Simulation summary

We ran PBEsol on α-LiAlO2 in R-3m (-0.8% biaxial strain in the (11-20) plane) and found that its compression modulus is 156 GPa. We ran PBE0@PBE on AlBN$_{2}$ in R3m, no. 160 (ε$_{biax}$ = -2% in the (11$\bar{2}$0) plane) and found that its calculated direct band gap is 5.979 eV. When vacancy-ordered double perovskite caesium hafnium iodide is calculated with PBEsol (remark: without LO-TO splitting), the highest phonon wavenumber at q = 0 (without LO–TO splitting) is 151 cm-1. We ran PBEsol on Ti$_{4}$CN$_{3}$ in Pm$\bar{3}$m, no. 221 and found that its near-Fermi-level density of states (DOS, window half-width ≈ 0.2 eV) is 0.363 states/eV per atom, its polycrystalline shear modulus in the Voigt-Reuss-Hill approximation is 214.8 GPa, its VRH-averaged elastic modulus E is 518.3 GPa, its elastic stiffness c11 is 646.4 GPa, its elastic stiffness c12 is 118.5 GPa and its elastic stiffness c44 is 187.1 GPa. When hexagonal close-packed titanium is calculated with r2SCAN, the basal-plane ρλ is 13.02 10⁻¹⁶ Ω m² and the ρλ along the c-axis is 10.42 10⁻¹⁶ Ω m². When Ge$_{2}$Si in I4$_{1}$/amd, no. 141 (+3% biaxial strain parallel to (001), zero out-of-plane strain) is calculated with GFN1-xTB (tight binding), the strain energy E$_{s}$ is 19.85 meV per atom and the mean in-plane stress (negative in compression) is 4.105 GPa. When WZr$_{3}$N$_{4}$ in Pm$\bar{3}$m, no. 221 is calculated with LAK, the near-Fermi-level density of states (DOS, window half-width ≈ 0.2 eV) is 0.464 states/eV per atom. When AlBPSb in P3m1, no. 156 (+2.4% uniaxial deformation along [0001]) is calculated with PBEsol+SOC, the strain energy E$_{s}$ is 7.082 meV per atom and the tension-positive uniaxial stress is 4.842 GPa. When gray antimony (Sb) (-2.25% biaxial strain parallel to (10$\bar{1}$0), zero out-of-plane strain) is calculated with PBEsol (remark: doubtful: the k-mesh, or the interpolation on it, may be too coarse), the near-Fermi-level density of states (DOS, window half-width ≈ 0.2 eV) is 0.124 states/eV per atom. When rhombohedral aluminum trifluoride (ε$_{biax}$ = +3% in the (0001) plane) is calculated with BLYP (remark: doubtful), the calculated direct band gap is 6.951 eV. When unstrained AlF3 (R-3c) is measured, the band gap is 11.0 eV (approximate value). We ran PBE on PbFBr in P4/nmm and found that its calculated E$_{g}$ is 2.6 eV. When ordered Sc$_{0.5}$In$_{0.5}$N in P$\bar{4}$m2, no. 115 (+1.2% uniaxial deformation along [001]) is calculated with PBEsol, the strain energy E$_{s}$ is 0.440 meV per atom and the tension-positive uniaxial stress is 0.879 GPa.